1. ScNiGe in Pnma: r²SCAN ⟨ε2^inter⟩ (λ = 800–2500 nm) 21.2, mean absorption cross section per unit volume of a small sphere in water at wavelengths from 700 to 1350 nm 6.9 μm² per μm³, mean absorption cross section per unit volume of a small sphere in water at wavelengths from 400 to 700 nm 14.8 μm² per μm³
2. BiIn₂Te in R3̄m: r2SCAN+rVV10 ⟨ε2^inter⟩ (λ = 800–2500 nm) 17.4, mean absorption cross section per unit volume of a small sphere in water at wavelengths from 700 to 1350 nm 5.6 μm² per μm³, mean absorption cross section per unit volume of a small sphere in water at wavelengths from 400 to 700 nm 11.7 μm² per μm³
3. Ni₅SbZn₂ in I4/mmm: r²SCAN ⟨ε2^inter⟩ (λ = 800–2500 nm) 39.5, mean absorption cross section per unit volume of a small sphere in water at wavelengths from 700 to 1350 nm 4.4 μm² per μm³, mean absorption cross section per unit volume of a small sphere in water at wavelengths from 400 to 700 nm 22.5 μm² per μm³
4. Bi₃In₃La₂ in Pmmm: r2SCAN+rVV10 ⟨ε2^inter⟩ (λ = 800–2500 nm) 56.2, mean absorption cross section per unit volume of a small sphere in water at wavelengths from 700 to 1350 nm 3.03 μm² per μm³, mean absorption cross section per unit volume of a small sphere in water at wavelengths from 400 to 700 nm 15.8 μm² per μm³
5. InSe₂Ta in P6̄m2: r2SCAN+rVV10 ⟨ε2^inter⟩ (λ = 800–2500 nm) 25.3, mean absorption cross section per unit volume of a small sphere in water at wavelengths from 700 to 1350 nm 9.26 μm² per μm³, mean absorption cross section per unit volume of a small sphere in water at wavelengths from 400 to 700 nm 17.8 μm² per μm³
6. Nb6RhPd in Pm-3: r²SCAN ⟨ε2^inter⟩ (λ = 800–2500 nm) 73.3, mean absorption cross section per unit volume of a small sphere in water at wavelengths from 700 to 1350 nm 2.7 μm² per μm³, mean absorption cross section per unit volume of a small sphere in water at wavelengths from 400 to 700 nm 9.6 μm² per μm³
7. Pd₃Te₈ in R3̄: r²SCAN ⟨ε2^inter⟩ (λ = 800–2500 nm) 43.7, mean absorption cross section per unit volume of a small sphere in water at wavelengths from 700 to 1350 nm 5.0 μm² per μm³, mean absorption cross section per unit volume of a small sphere in water at wavelengths from 400 to 700 nm 15.7 μm² per μm³
8. SbSeY₂ in R3̄m: r²SCAN ⟨ε2^inter⟩ (λ = 800–2500 nm) 3.6, mean absorption cross section per unit volume of a small sphere in water at wavelengths from 700 to 1350 nm 18.3 μm² per μm³, mean absorption cross section per unit volume of a small sphere in water at wavelengths from 400 to 700 nm 12.3 μm² per μm³
9. diplatinum silicide (Pt₂Si) in I4/mmm: r²SCAN ⟨ε2^inter⟩ (λ = 800–2500 nm) 14.8, mean absorption cross section per unit volume of a small sphere in water at wavelengths from 700 to 1350 nm 4.4 μm² per μm³, mean absorption cross section per unit volume of a small sphere in water at wavelengths from 400 to 700 nm 19.8 μm² per μm³
10. NScZr in P6̄m2: r²SCAN ⟨ε2^inter⟩ (λ = 800–2500 nm) 33.5, mean absorption cross section per unit volume of a small sphere in water at wavelengths from 700 to 1350 nm 6.4 μm² per μm³, mean absorption cross section per unit volume of a small sphere in water at wavelengths from 400 to 700 nm 18.6 μm² per μm³
11. Ni₂SiTm₆ in Immm: r²SCAN ⟨ε2^inter⟩ (λ = 800–2500 nm) 39.6, mean absorption cross section per unit volume of a small sphere in water at wavelengths from 700 to 1350 nm 5.7 μm² per μm³, mean absorption cross section per unit volume of a small sphere in water at wavelengths from 400 to 700 nm 16.6 μm² per μm³
12. Nb₂Ni₅ in Ibam: r²SCAN ⟨ε2^inter⟩ (λ = 800–2500 nm) 51.2, mean absorption cross section per unit volume of a small sphere in water at wavelengths from 700 to 1350 nm 3.1 μm² per μm³, mean absorption cross section per unit volume of a small sphere in water at wavelengths from 400 to 700 nm 9.0 μm² per μm³
13. scandium nickel borocarbide (ScNi₂B₂C) in I4/mmm: r²SCAN ⟨ε2^inter⟩ (λ = 800–2500 nm) 19.1, mean absorption cross section per unit volume of a small sphere in water at wavelengths from 700 to 1350 nm 5.45 μm² per μm³, mean absorption cross section per unit volume of a small sphere in water at wavelengths from 400 to 700 nm 16.9 μm² per μm³
14. tetragonal La4310: r²SCAN ⟨ε2^inter⟩ (λ = 800–2500 nm) 4.4, mean absorption cross section per unit volume of a small sphere in water at wavelengths from 700 to 1350 nm 12.8 μm² per μm³, mean absorption cross section per unit volume of a small sphere in water at wavelengths from 400 to 700 nm 11.1 μm² per μm³
15. SbSc₂Te in R3̄m: r²SCAN ⟨ε2^inter⟩ (λ = 800–2500 nm) 5.6, mean absorption cross section per unit volume of a small sphere in water at wavelengths from 700 to 1350 nm 10.8 μm² per μm³, mean absorption cross section per unit volume of a small sphere in water at wavelengths from 400 to 700 nm 13.0 μm² per μm³
16. BaIn₃Pd₂ in P6/mmm: r²SCAN ⟨ε2^inter⟩ (λ = 800–2500 nm) 24.6, mean absorption cross section per unit volume of a small sphere in water at wavelengths from 700 to 1350 nm 4.9 μm² per μm³, mean absorption cross section per unit volume of a small sphere in water at wavelengths from 400 to 700 nm 31.5 μm² per μm³
17. ScRu2B3 in Cmcm: r²SCAN ⟨ε2^inter⟩ (λ = 800–2500 nm) 19.9, mean absorption cross section per unit volume of a small sphere in water at wavelengths from 700 to 1350 nm 3.24 μm² per μm³, mean absorption cross section per unit volume of a small sphere in water at wavelengths from 400 to 700 nm 8.0 μm² per μm³
18. Fe₄Pt₅ in I4/mmm: r²SCAN ⟨ε2^inter⟩ (λ = 800–2500 nm) 37.3, mean absorption cross section per unit volume of a small sphere in water at wavelengths from 700 to 1350 nm 3.9 μm² per μm³, mean absorption cross section per unit volume of a small sphere in water at wavelengths from 400 to 700 nm 11.1 μm² per μm³
19. SiTiY in P4/nmm: r²SCAN ⟨ε2^inter⟩ (λ = 800–2500 nm) 19.1, mean absorption cross section per unit volume of a small sphere in water at wavelengths from 700 to 1350 nm 5.5 μm² per μm³, mean absorption cross section per unit volume of a small sphere in water at wavelengths from 400 to 700 nm 14.6 μm² per μm³
20. BiDy₅Ru₂ in I4/mcm: r²SCAN ⟨ε2^inter⟩ (λ = 800–2500 nm) 35.1, mean absorption cross section per unit volume of a small sphere in water at wavelengths from 700 to 1350 nm 5.3 μm² per μm³, mean absorption cross section per unit volume of a small sphere in water at wavelengths from 400 to 700 nm 14.6 μm² per μm³
21. AlCHf₃ in Cmcm: r²SCAN ⟨ε2^inter⟩ (λ = 800–2500 nm) 16.0, mean absorption cross section per unit volume of a small sphere in water at wavelengths from 700 to 1350 nm 7.0 μm² per μm³, mean absorption cross section per unit volume of a small sphere in water at wavelengths from 400 to 700 nm 15.9 μm² per μm³
22. Ag₃Ba₂In in Cm: r²SCAN ⟨ε2^inter⟩ (λ = 800–2500 nm) 38.5, mean absorption cross section per unit volume of a small sphere in water at wavelengths from 700 to 1350 nm 6.1 μm² per μm³, mean absorption cross section per unit volume of a small sphere in water at wavelengths from 400 to 700 nm 28.7 μm² per μm³
23. Y2Mo2Si2C in C2/m: r²SCAN ⟨ε2^inter⟩ (λ = 800–2500 nm) 28.6, mean absorption cross section per unit volume of a small sphere in water at wavelengths from 700 to 1350 nm 5.0 μm² per μm³, mean absorption cross section per unit volume of a small sphere in water at wavelengths from 400 to 700 nm 13.6 μm² per μm³
24. D024 TiPd3 in P63/mmc: r²SCAN ⟨ε2^inter⟩ (λ = 800–2500 nm) 29.9, mean absorption cross section per unit volume of a small sphere in water at wavelengths from 700 to 1350 nm 1.8 μm² per μm³, mean absorption cross section per unit volume of a small sphere in water at wavelengths from 400 to 700 nm 7.7 μm² per μm³
25. Fe₇Ni in Im3̄m: r²SCAN ⟨ε2^inter⟩ (λ = 800–2500 nm) 31.2, mean absorption cross section per unit volume of a small sphere in water at wavelengths from 700 to 1350 nm 5.3 μm² per μm³, mean absorption cross section per unit volume of a small sphere in water at wavelengths from 400 to 700 nm 15.4 μm² per μm³
26. Co₅Ni₃ in Cmmm: r²SCAN ⟨ε2^inter⟩ (λ = 800–2500 nm) 37.5, mean absorption cross section per unit volume of a small sphere in water at wavelengths from 700 to 1350 nm 3.7 μm² per μm³, mean absorption cross section per unit volume of a small sphere in water at wavelengths from 400 to 700 nm 12.2 μm² per μm³
27. TiTa in P21/m: r²SCAN ⟨ε2^inter⟩ (λ = 800–2500 nm) 57.2, mean absorption cross section per unit volume of a small sphere in water at wavelengths from 700 to 1350 nm 4.33 μm² per μm³, mean absorption cross section per unit volume of a small sphere in water at wavelengths from 400 to 700 nm 15.0 μm² per μm³
28. Mn₃Pt₅ in Cmmm: r²SCAN ⟨ε2^inter⟩ (λ = 800–2500 nm) 32.6, mean absorption cross section per unit volume of a small sphere in water at wavelengths from 700 to 1350 nm 4.5 μm² per μm³, mean absorption cross section per unit volume of a small sphere in water at wavelengths from 400 to 700 nm 9.0 μm² per μm³
29. Ga₂GeNd₂ in Cmcm: r²SCAN ⟨ε2^inter⟩ (λ = 800–2500 nm) 22.4, mean absorption cross section per unit volume of a small sphere in water at wavelengths from 700 to 1350 nm 6.3 μm² per μm³, mean absorption cross section per unit volume of a small sphere in water at wavelengths from 400 to 700 nm 11.7 μm² per μm³
30. NdPd2Sn2 in P4/nmm: r²SCAN ⟨ε2^inter⟩ (λ = 800–2500 nm) 24.8, mean absorption cross section per unit volume of a small sphere in water at wavelengths from 700 to 1350 nm 6.6 μm² per μm³, mean absorption cross section per unit volume of a small sphere in water at wavelengths from 400 to 700 nm 23.5 μm² per μm³
31. CaGe in Cmcm: r²SCAN ⟨ε2^inter⟩ (λ = 800–2500 nm) 6.0, mean absorption cross section per unit volume of a small sphere in water at wavelengths from 700 to 1350 nm 6.4 μm² per μm³, mean absorption cross section per unit volume of a small sphere in water at wavelengths from 400 to 700 nm 9.0 μm² per μm³
32. B₆Nb₂Ti₃ in Cmmm: r²SCAN ⟨ε2^inter⟩ (λ = 800–2500 nm) 23.9, mean absorption cross section per unit volume of a small sphere in water at wavelengths from 700 to 1350 nm 5.8 μm² per μm³, mean absorption cross section per unit volume of a small sphere in water at wavelengths from 400 to 700 nm 11.7 μm² per μm³